First-principles data

We ran r²SCAN on an O vacancy holding one H (charge 0; as H on metal; the missing O was bonded to 1 In, 1 Ga and 2 Zn; nearest metals Zn at 1.7 Å, Zn at 1.9 Å, Ga at 2.2 Å, In at 2.3 Å and Zn at 2.8 Å) in non-crystalline In–Ga–Zn oxide with [In]:[Ga]:[Zn] = 1:3:6 (remark: not checked against measurements; a learned potential made the glass; it may ionize in a larger cell; this form is never the stable one in HSE06) and found that its standard deviation of the whole ESR pattern from In, Ga and H hyperfine splittings is 20.2 mT, its standard deviation of the whole ESR pattern from In, Ga and H hyperfine splittings (without the nucleus that adds most) is 12.4 mT and its participation ratio of the spin (as a share of a cell of about 150 atoms) is 0.076.
We ran PBEsol on L10 PtCd (r²SCAN geometry) and found that its product ρλ of resistivity and mean free path (constant mean free path, along a) is 12.8 ×10⁻¹⁶ Ω m², its product ρλ of resistivity and mean free path (constant mean free path, along c) is 9.12 ×10⁻¹⁶ Ω m² and its product ρλ of resistivity and mean free path (constant mean free path, from the conductivity's mean over directions) is 11.3 ×10⁻¹⁶ Ω m².
When the Sr–O bond in gas-phase SrO is calculated with r²SCAN-D4//ωB97X-D3(BJ) (remark: not checked against measurements), the bond dissociation energy at 0 K is 4.78 eV.
When an In atom (in C2H6In; bonded to 2 C, and to 2 O of the surface) of reacted InMe3 (split into C2H6In (on O) and CH3 (on Al)) on amorphous Al2O3 with 7.2 OH per nm² (coverage 0.90 per nm²) is calculated with r²SCAN on r²SCAN+rVV10 geometries (remark: one small patch, and a learned potential made the glass; the surface is metastable, as it has a lower form; other products may be lower), the Bader charge of In (ground state) is 1.45 e, the Bader charge of In (with the core hole, counting its charge) is 1.83 e and the adsorbate's gain of Bader electrons with the core hole (which overstates the charge transfer) is 0.23.
When O migration by the interstitial mechanism in NiSi2 [Fm-3m] (path: the lowest for long-range travel) is calculated with PBEsol (remark: not checked against measurements), the migration barrier is 0.74 eV, the migration volume (positive if pressure raises the barrier) is -2.7 Å³, the slope of the migration barrier with tensile biaxial strain in the (001) plane (minimum over orientations) is -9 meV/%, the slope of the migration barrier with tensile biaxial strain in the (001) plane (maximum over orientations) is 27 meV/%, the slope of the migration barrier with tensile strain under uniaxial stress along [100] (minimum over orientations) is -3 meV/% and the slope of the migration barrier with tensile strain under uniaxial stress along [100] (maximum over orientations) is 18 meV/%.
When HCO(ads) on Rh(111) is calculated with optB88-vdW//rev-vdW-DF2 (remark: the same calculation in rev-vdW-DF2 missed its lab check; some starts fell apart, so it may be short-lived), the formation energy (against CH4(g), H2O(g) and H2(g)) is 1.18 eV.
We ran r²SCAN-D4//ωB97X-D3(BJ) on the gas-phase ion-pair formation e⁻ + InMe2(OH) → InMe(OH)⁺ + CH3⁻ + e⁻ (remark: not checked against measurements) and found that its thermochemical threshold energy at 0 K is 9.22 eV.
When atomic F adsorbed on GaN(0001), with NH2 on three in four of the top Ga atoms and NH3 on the rest (coverage 0.95 per nm², reacted: HF (with H from the surface, unbound)) is calculated with HSE06-D3//r²SCAN+rVV10 (remark: not checked against measurements; the slab has an unscreened polarization field; other products may be lower), the reactive adsorption energy from the gas (negative if exothermic) is -1.92 eV.
We ran HSE06 on r²SCAN geometries on a Ga atom (bonded to 5 O; 3.94 Å from the defect) at an O vacancy (charge +2; the missing O was bonded to 4 Zn; nearest metals Zn at 2.2 Å, Zn at 2.6 Å, Zn at 3.0 Å, Ga at 3.1 Å and Zn at 3.2 Å) in gallium zinc oxide (amorphous, 1 Ga per 2 Zn) (remark: such values missed their lab check; a learned potential made the glass) and found that its quadrupole coupling C_Q of ⁷¹Ga is -14.0 MHz.
When Al-site Co at the [1-10] symmetric tilt Σ3 (111) grain boundary in CsCl-type RuAl (substitutional at the most compressed Al site, one solute per 0.62 nm²) is calculated with r²SCAN (remark: not checked against measurements), the segregation energy from a substitutional site in bulk RuAl (negative if bound) is -0.19 eV.
We ran transition-state theory on ωB97M-V//r²SCAN+rVV10 on the reaction O-H* + Hf(NMe2)4 → O-Hf(NMe2)3* + HNMe2 (Hf(NMe2)4 = tetrakis(dimethylamido)hafnium) on amorphous HfO<sub>2</sub> with 6.7×10¹⁴ OH/cm² (surface cell area 1.19 nm², p = 10 Pa) (remark: not checked against measurements; one patch of a glass that a learned potential made; with estimated vibrations) and found that its Arrhenius activation energy of desorption of the gaseous product (250 °C) is 0.96 eV and its log10 of the rate constant of desorption of the gaseous product in s⁻¹ (250 °C) is 10.0.
When an O atom (bonded to 3 Ga; 3.16 Å from the defect) at interstitial H (charge -1; as H on metal; nearest metals Ga at 1.5 Å, Ga at 2.7 Å, Ga at 2.9 Å, Ga at 3.1 Å and Ga at 3.4 Å) in amorphous Ga<sub>2</sub>O<sub>3</sub> is calculated with HSE06 on r²SCAN geometries (remark: such values missed their lab check; a learned potential made the glass; usually not the lowest form at this charge), the quadrupole coupling C_Q of ¹⁷O is 6.42 MHz.
We ran r²SCAN+rVV10 on an originally pristine, bare β-phase Si<sub>3</sub>N<sub>4</sub>(10-10) surface with 3 O in place of 2 N at each of 0.8 locations per square nanometer (1.32 nm² supercell) (remark: a rebuilt layer, which a real surface needn't reach; from a provisional projection) and found that its mean ICOHP of the intact back bonds to N before the modification (surface Si bonded to 1 O of the added atoms) is -7.81 eV and its mean ICOHP of the intact back bonds to N after the modification (surface Si bonded to 1 O of the added atoms) is -8.08 eV.
When the gas-phase dissociative electron attachment e⁻ + TaF5(SMe2) → TaF4(SMe2)⁻ (as loosely held pieces) + F is calculated with r²SCAN-D4//ωB97X-D3(BJ) (remark: not checked against measurements), the thermochemical threshold energy at 0 K is 5.13 eV.
When the reaction Si-Si + H2O → Si-OH + H-Si of one molecule with one Si-Si bond in non-crystalline SiOₓ of composition x = 1.5 (Si<sub>44</sub>O<sub>66</sub> cell) (at one 2.41 Å bond picked for a low transition state, with the attacked Si bonded to 2 O and 2 Si, and the leaving Si to 4 Si at angles of 97°, 118° and 121° to the bond, before the molecule comes) is calculated with r²SCAN+rVV10 (remark: the glass is a bond-switching model), the Bader charge of the attacked Si is 1.77 e and the Bader charge of the leaving Si is 0.24 e.
When an O atom (of a hydroxyl; neighbours Zn at 2.03 Å (which has 4 O), In at 2.21 Å (6 O), In at 2.62 Å (6 O); H at 0.978 Å; 0.98 Å from the defect) at an O vacancy holding two H (charge +2; as one H on metal and a hydroxyl; the missing O was bonded to 1 In, 1 Ga and 2 Zn; nearest metals Ga at 1.8 Å, Zn at 2.1 Å, In at 2.3 Å, Zn at 2.5 Å and Zn at 3.3 Å) in amorphous InGaZnO4 (cooled at 270 K/ps) is calculated with r²SCAN (remark: not checked against measurements; a learned potential made the glass; without the cell's charged background, about 0.2 eV higher per unit of positive charge; with the core hole its sign may differ), the initial-state O 1s binding-energy shift (relative to its element's mean in the defect-free film) is 0.38 eV and the initial-state O 1s binding-energy shift (relative to the same atom without the defect) is 0.83 eV.
When the aqueous equilibrium [Pb(OH)(H2O)4]⁺ ⇌ [Pb(OH)2(H2O)2] + H2O + H⁺ is calculated with LC-ωPBE-D3(BJ)/SMD//B3LYP-D4 with no outer waters and a literature proton hydration energy (remark: the same calculation in ωB97M-V/SMD missed its lab check; the method's mean absolute error on like measurements is 4.1 log units), the pKa at 25 °C is 9.5.
We ran ωB97M-V//ωB97X-D3(BJ) on the gas-phase H-loss channel HSCH<sub>2</sub>CH<sub>2</sub>SH⁻ → HSCH<sub>2</sub>CH<sub>2</sub>S⁻ + H (parent anion made up of loosely bound fragments) (parent molecule: 1,2-ethanedithiol) (remark: not checked against measurements; the ion is at best metastable) and found that its dissociation energy at 0 K is 1.11 eV.
When the reaction (Cp)* → cyclo[CCHCHCHCH]* + H* on Si-terminated Mo3Si(110) is calculated with RPBE//rev-vdW-DF2, the activation barrier from the adsorbed reactant is 1.08 eV.
When a germanium interstitial (Ge<sub>i</sub>) in zinc-blende SiGe (atomically ordered alloy, net magnetization 0 μB/cell (q = +2), 1 μB/cell (q = +1)) is calculated with r²SCAN (remark: one charge is never the lowest (negative U); such values missed their lab check), the relaxation energy (charge +2, from the geometry of charge +1) is 0.07 eV, the Huang Rhys factor (charge +2, from the geometry of charge +1) is 4.5, the effective phonon energy (charge +2, along the +2/+1 configuration coordinate) is 16 meV, the relaxation energy (charge +1, from the geometry of charge +2) is 0.03 eV, the Huang Rhys factor (charge +1, from the geometry of charge +2) is 2.5 and the effective phonon energy (charge +1, along the +2/+1 configuration coordinate) is 14 meV.
We ran r²SCAN on C on Si's site next to Pt on Si's site in diamond cubic Si [Fd-3m] (charge 0, C3v symmetry, atom: the defect's C, with 3 Si and 1 Pt as neighbours) and found that its single-atom (Einstein) wavenumber (stiffest axis, with all other atoms held) is 577 cm-1, its single-atom (Einstein) wavenumber (middle axis, with all other atoms held) is 562 cm-1 and its single-atom (Einstein) wavenumber (softest axis, with all other atoms held) is 512 cm-1.
We ran r²SCAN on an O atom (bonded to 1 In and 4 Zn; 2.95 Å from the defect) at an O vacancy holding one H (charge +1; as H on metal; the missing O was bonded to 1 In and 3 Zn; nearest metals Zn at 2.0 Å, Zn at 2.0 Å, In at 2.4 Å, Zn at 2.4 Å and Zn at 3.2 Å) in indium zinc oxide (amorphous, 1 In per 3 Zn) (remark: not checked against measurements; a learned potential made the glass; without the cell's charged background, about 0.2 eV higher per unit of positive charge; with the core hole its sign may differ) and found that its initial-state O 1s binding-energy shift (relative to its element's mean in the defect-free film) is 0.61 eV and its initial-state O 1s binding-energy shift (relative to the same atom without the defect) is 0.28 eV.
We ran r²SCAN+rVV10//rev-vdW-DF2 on the reaction CHCHCHC* → CCHCHC* + H* on Co(0001) (remark: the same calculation in rev-vdW-DF2 missed its lab check; its magnetic state may differ from rev-vdW-DF2's) and found that its activation barrier from the adsorbed reactant is 0.59 eV.
We ran RPBE on a substitutional titanium atom (TiNb) in Nb (remark: the same calculation in PBEsol missed its lab check) and found that its isotropic principal value of the elastic dipole (positive if it expands the crystal) is -0.9 eV.
When oxygen-deficient Al-doped rutile TiO<sub>2</sub> (2 Ti-site Al and 1 O vacancy in 16 f.u.) (most stable configuration found, (101)-oriented film coherently strained on IrO<sub>2</sub>, Cm symmetry) is calculated with r²SCAN+rVV10 (remark: not checked against measurements; the rutile cell can't hold a distortion that may lower it; functionals give different space groups; for one orientation of the dopants), the strain energy relative to the stress-free cell is 6.0 meV per formula unit, the mean in-plane stress (positive if tensile) is -1.7 GPa, the strain imposed on the film's plane through the basal lattice constant (positive if tensile) is -2.07 % and the strain imposed on the film's plane through lattice constant c (positive if tensile) is 7.48 %.
We ran one-shot HSE06 on r²SCAN+rVV10 orbitals and geometries on a slab model of the tetragonal Hf<sub>0.5</sub>Zr<sub>0.5</sub>O<sub>2</sub> (100) surface (P42/nmc, free-standing, 8 cation layers) (indexing cell: 3.6 × 3.6 × 5.2 Å, cation order: alternating Hf/Zr planes, adsorbates: none) (remark: not checked against measurements; the film left that phase as it relaxed, and what it became depends on the search) and found that its excess energy per surface area (mean of both faces, relative to the crystal) is 1.168 J/m² and its energy relative to the bulk monoclinic (P21/c) phase is 463.5 meV per cation.
When monoclinic HfO<sub>2</sub> of space group P21/c doped with Al (12.5% of cation sites) and Si (6.25% of cation sites), compensated by vacancies on 3.12% of O sites (fully relaxed Hf<sub>26</sub>Al<sub>4</sub>Si<sub>2</sub>O<sub>62</sub> supercell, one special quasi-random structure) is calculated with r²SCAN+rVV10, the mean Bader charge of Al is 2.59 e, the mean Bader charge of Hf is 2.72 e, the mean Bader charge of Si is 3.30 e and the mean Bader charge of O is -1.41 e.
We ran DD-PBE0 on HSE06 geometries on a lanthanum vacancy defect (VLa) in hexagonal La<sub>2</sub>O<sub>3</sub> [#164] (charge 0, spin 1/2, about C1 symmetry, nucleus: La with 7 O at 2.28 to 2.81 Å, 4.03 Å from the atom with the most spin) (remark: a lower, rearranged state exists; the state is in doubt; the isotropic part lacks core polarization) and found that its isotropic ¹³⁹La hyperfine coupling a is -3.46 MHz and its axial ¹³⁹La hyperfine coupling b (A∥ = a + 2b) is 0.55 MHz.
When SiH<sub>3</sub>SiH<sub>2</sub>* → SiH<sub>3</sub>* + SiH<sub>2</sub>* on Ru(10-15) is calculated with rev-vdW-DF2 (remark: a lower path, on which other bonds change too, may exist), the Si-Si distance in the transition state (breaking bond) is 3.50 Å, the magnitude of the transition state's imaginary frequency (rigid slab) is 126 cm-1, the net Bader charge on the adsorbate in the transition state is 0.37 e and the zero-point correction to the forward barrier is -0.02 eV.
We ran HSE06 on Mg [#229] (remark: not checked against measurements; the lattice has imaginary phonons at 295 K in one or more functionals) and found that its ballistic conductance per area (across the (001) plane) is 0.844 ×10¹⁵ S/m², its ballistic conductance per area (across the (110) plane) is 0.863 ×10¹⁵ S/m², its ballistic conductance per area (across the (111) plane) is 0.873 ×10¹⁵ S/m² and its ballistic conductance per area (mean over all planes) is 0.866 ×10¹⁵ S/m².
We ran HSE06 on substitutional Te on the Se site in freestanding 1T-HfSe<sub>2</sub> monolayer (remark: not checked against measurements) and found that its formation energy when neutral (from solid Te and solid Se) is 0.85 eV.
We ran PBEsol + Landauer transport on the fcc Ir(111) / L12 Al3Sc(111) junction (bottom layer named first, 13:3 surface-cell coincidence, residual strain ≤ 1.1%, close-packed rows at 16° to those of the preceding crystal) (remark: the same calculation in r2SCAN missed its lab check on sharp joins of pure metals; an idealized interface) and found that its specific resistance is 1.50 fΩ m², its mean electron reflection probability (incident from the lower Ir) is 80.1 %, its mean electron reflection probability (incident from the upper Al3Sc) is 31.7 % and its Landauer conductance per area is 0.3735 ×10¹⁵ S/m².